PET-OMat-S (machine-learned potential) run on NbW2Si6 (I4/mmm) finished: V/N = 14.0 Å3/atom
HSEsol run on ordered In0.6Al0.4P0.6Sb0.4 (R3m) finished: calculated VBM–CBM gap = 0.23 eV
r2SCAN run on CuO7Si2Sr2 (P-421m), In(Cu), on 1 of 4 sublattice sites finished: total magnetic moment per cell = 2 μ_B, largest atomic spin magnetic moment = 0.572 μ_B
MS-PBEl run on CuHf3 (P4/mmm), (110) surface plane, film thickness 4.4 Å finished: density of states within about 0.2 eV of the Fermi energy = 1.025 states/eV per atom
PBEsol+DMFT run on CoSbZn (F-43m), V(Co)^×, 24-site supercell finished: maximum PM-phase persistent d-shell moment = 0.233 μ_B, largest instantaneous d-shell magnetic moment = 1.338 μ_B
HSE06 run on F2O3Sr2Ti (P4/nmm), (100) surface plane, film thickness 7.5 Å finished: mean nearest-neighbor separation = 2.113 Å, vertical distance between the film's topmost and bottommost nuclei = 8.668 Å, smallest interatomic separation = 1.698 Å
r2SCAN run on Br6InSnY (P312) finished: electron effective mass m* = 1.15 mₑ
HSE06 run on Y2Ag2Ga3 (C2/m) finished: density of states within about 0.4 eV of the Fermi energy = 0.360 states/eV per atom
HSE06 run on Ca2CdSb2 (Pnma), (110) surface plane, film thickness 7.7 Å finished: calculated VBM–CBM gap = 0.97 eV
HSE12s run on Ba2GeTe5 (Cm) finished: density of states within about 0.4 eV of the Fermi energy = 0.093 states/eV per atom
PBEsol run on NaCl-type AmP, (110) surface plane, film thickness 10.0 Å finished: net magnetic moment μ = 3.00 Bohr magnetons per atom
PBEsol+DMFT run on O3VZn (Cmcm) finished: maximum PM-phase persistent d-shell moment = 1.012 μ_B, largest instantaneous d-shell magnetic moment = 1.590 μ_B
r2SCAN run on V4InGaC2 (P-6m2) finished: lattice parameter a = 2.965 Å, c-axis length = 13.15 Å, mass per unit volume = 6.840 g cm⁻³, mean nearest-neighbor separation = 2.213 Å, smallest interatomic separation = 2.013 Å
HSE12 run on ordered Hf0.5Ti0.5S0.5Se1.5, 2D form finished: calculated maximum gap around the Fermi energy = 0.963 eV, calculated ε(lowest unoccupied) − ε(highest occupied) = 0.963 eV
HISS run on TeZr3 (P4/mmm), (110) surface plane, film thickness 7.8 Å finished: work function = 3.74 eV
MACE-MPA-0 (machine-learned potential) run on ordered Mg0.25Cd0.75S0.75Se0.25 (Pmmm) finished: V/N = 20.9 Å3/atom
optPBE-vdW run on Co2FePt (P4mm), V(Co)^× (next to 8 Co and 4 Fe), 32-atom cell, μi = μi(pure element) (remark: doubtful: it includes the strain energy of another functional's geometry) finished: ΔEf = 1.36 eV
TASK run on LaTl5Te4 (C2/m), (100) surface, 9.9 Å film finished: ionisation energy = 4.00 eV
r²SCAN+D3(BJ)-ATM run on Ag3Bi3GaS8 (R-3m) finished: density of states within about 0.4 eV of the Fermi energy = 0.272 states/eV per atom
r2SCAN run on Al5Cu2Ir2Ni (Amm2), (010) surface plane, film thickness 8.3 Å finished: mean nearest-neighbor separation = 2.499 Å, vertical distance between the film's topmost and bottommost nuclei = 6.595 Å, smallest interatomic separation = 2.423 Å
HSE06 run on MoW2Pt6Cu3 (Cmmm) (remark: doubtful: it includes the strain energy of another functional's geometry) finished: formation energy = -0.32 eV/atom
r2SCAN run on ordered AlP0.5Sb0.5 (Pmc21) finished: V/N = 24.6 Å3/atom
N12 run on Ca3Ag2Zn (P4/mmm) finished: density of states within about 0.4 eV of the Fermi energy = 0.695 states/eV per atom
r2SCAN run on F6PbRb2Zn (Fm-3m) finished: lattice parameter a = 8.867 Å